## Si(111)/Pt₂Si interface
r²SCAN with HSE06 band edges results
n-type Schottky barrier: 0.687 eV
p-type Schottky barrier: 0.432 eV
measured: Pt2Si on Si: Schottky barrier for electrons 0.78 eV (n-type Si)

## Ir(110)/SrNb₂O₆(010)
r²SCAN+rVV10 with HSE06 band edges results
remark: this method failed a lab check: a barrier's change between two metals on one substrate
n-type Schottky barrier: 0.876 eV
p-type Schottky barrier: 3.63 eV

## Ag(110)/SnSe(100) (Pnma)
r²SCAN+rVV10 with HSE06 band edges results
remark: this method failed a lab check: a barrier's change between two metals on one substrate
n-type Schottky barrier: 0.220 eV
p-type Schottky barrier: 0.762 eV

## Cu(001)/baddeleyite-structured HfO₂(111) interface
r²SCAN+rVV10 with HSE06 band edges results
n-type Schottky barrier: 1.71 eV

## Ta(110)/CsN₃(112)
r²SCAN+rVV10 with HSE06 band edges results
remark: this method failed a lab check: a barrier's change between two metals on one substrate
n-type Schottky barrier: 1.64 eV
p-type Schottky barrier: 3.76 eV

## VN(100)/ScAl₃N₄(010) [wurtzite (11-20)]
r²SCAN+rVV10 with HSE06 band edges results
remark: this method failed a lab check: a barrier's change between two metals on one substrate
n-type Schottky barrier: 2.37 eV
p-type Schottky barrier: 2.67 eV

## IrGe(001)/tetragonal HfO₂(001)
r²SCAN+rVV10 with HSE06 band edges results
remark: this method failed a lab check: a barrier's change between two metals on one substrate
n-type Schottky barrier: 1.91 eV
p-type Schottky barrier: 4.40 eV

## Mg(0001)/WS₂(0001)
r²SCAN+rVV10 with HSE06 band edges results
remark: this method failed a lab check: a barrier's change between two metals on one substrate
n-type Schottky barrier: 0.510 eV
p-type Schottky barrier: 0.994 eV

## Co(0001)/NaTaO₃(120) interface
r²SCAN+rVV10 with HSE06 band edges results
n-type Schottky barrier: 0.395 eV

## P63/mmc PtSb(10-11) on Pnnm CaCl2(100)
r²SCAN+rVV10 with HSE06 band edges results
remark: this method failed a lab check: a barrier's change between two metals on one substrate
n-type Schottky barrier: 3.53 eV
p-type Schottky barrier: 3.51 eV

## Zr(0001)/Ba₃V₂O₈(0001)
r²SCAN+rVV10 with HSE06 band edges results
remark: this method failed a lab check: a barrier's change between two metals on one substrate
n-type Schottky barrier: 0.484 eV
p-type Schottky barrier: 4.86 eV

## Rh(001)/WO₃(010) interface
r²SCAN+rVV10 with HSE06 band edges results
n-type Schottky barrier: 0.0546 eV

## TiAl(101)/SnNb₂O₆(100)
r²SCAN+rVV10 with HSE06 band edges results
remark: this method failed a lab check: a barrier's change between two metals on one substrate
n-type Schottky barrier: 0.407 eV
p-type Schottky barrier: 2.07 eV

## Ni(100)/MgS(100)
r²SCAN+rVV10 with HSE06 band edges results
remark: this method failed a lab check: a barrier's change between two metals on one substrate
n-type Schottky barrier: 0.645 eV
p-type Schottky barrier: 3.19 eV

## Mo₂GaC(0001)/MgGeP₂(110)
r²SCAN+rVV10 with HSE06 band edges results
remark: this method failed a lab check: a barrier's change between two metals on one substrate
n-type Schottky barrier: 0.686 eV
p-type Schottky barrier: 1.40 eV

## R-3m PdCoO2(0001) on R-3 Y6WO12(10-11)
r²SCAN+rVV10 with HSE06 band edges results
remark: this method failed a lab check: a barrier's change between two metals on one substrate
n-type Schottky barrier: 0.850 eV
p-type Schottky barrier: 3.57 eV